DFT results

Q: What does r2SCAN meta-GGA give for Ba3Ti4O9 (R-3m)?
A: The unit-cell parameter a is 5.653 angstrom and the cell length c is 22.91 angstrom.

Q: What does HSE06 hybrid DFT give for a neutral Ni vacancy in Rh3Ni2 (I4/mmm) (25-atom cell) (remark: doubtful: the cells may be in different spin or electronic states, so their differences needn't come from the stated change)?
A: The D(E) averaged from about 0.4 eV below to about 0.4 eV above EF is 0.967 states/eV per atom.

Q: What does r2SCAN meta-GGA give for Ni3Cu5In4 (P-3m1)?
A: The average volume per atom is 14 Å³ per atom.

Task: estimate the SevenNet-l3i5 (machine-learned potential) result for chlorine at the selenium position (site 2 of 2) in ordered PbS0.25Se0.75 (P4/mmm) (1 in 12).
Answer: ΔE_sub -0.7 eV

Task: estimate the mTASK result for a neutral He interstitial in K2AgCuF6 (I4/mmm) (30-atom cell).
Answer: D(E) averaged from about 0.4 eV below to about 0.4 eV above EF 0.307 states/eV per atom

Q: What does HSE03 give for the (100) surface of ScNi2P2 (I4/mmm) (3.7 Å film) (remark: doubtful: it includes the strain energy of another functional's geometry)?
A: The E_surf is 1.6 J m⁻².

Q: What does SCAN+rVV10 give for tungsten at the tantalum position (site 1 of 3) in Hf2Ta5C7 (R-3m) (20% W)?
A: The D(E) averaged from about 0.4 eV below to about 0.4 eV above EF is 0.274 states/eV per atom.

Q: What does DFT (PBEsol) give for indium at the magnesium position in wurtzite MgTe (1 in 18)?
A: The ΔE_sub is 1.9 eV.

Q: What does DFT (PBEsol) give for NiSi (C2/m)?
A: The formation energy from the elements is -0.5 eV/atom.
Experimentally, NiSi (Pnma) has a formation enthalpy of -85.3 kJ/mol (298 K).

Q: What does r2SCAN+SOC give for Y3RhGa3Sn2 (P-62m) (remark: doubtful: it includes the strain energy of another functional's geometry)?
A: The formation energy from the elements is -0.8 eV/atom.

Task: estimate the HSE06 hybrid DFT result for Ba2GeO4 (I4/mmm).
Answer: computed largest gap near EF 4.207 eV and computed gap between the highest occupied and lowest unoccupied levels 4.207 eV

Q: What does DFT (PBEsol) give for neutral oxygen in an interstitial position in Ti6In2N (P-3m1) (27-atom cell)?
A: The D(E) averaged from about 0.4 eV below to about 0.4 eV above EF is 1.043 states/eV per atom.

Q: What does DFT-LDA give for MgPtSn (P-62m)?
A: The D(E) averaged from about 0.2 eV below to about 0.2 eV above EF is 0.319 states/eV per atom.

Q: What does rVV10 give for an atomically thin sheet of ordered SnSe1.5Te0.5 (Pm) (2 layers)?
A: The D(E) averaged from about 0.2 eV below to about 0.2 eV above EF is 0.199 states/eV per atom.

Q: What does DFT (PBEsol) give for arsenic at the carbon position (site 2 of 3) in GeSi5C5Sn (P3) (1 in 30)?
A: The computed largest gap near EF is 1.373 eV and the computed gap between the highest occupied and lowest unoccupied levels is 0.000 eV.

Task: estimate the SOGGA result for Rh substituting for Ir (site 1 of 2) in NbWIr3Co3 (Amm2) (1 in 12) (remark: doubtful: it includes the strain energy of another functional's geometry).
Answer: ΔE_sub 0.1 eV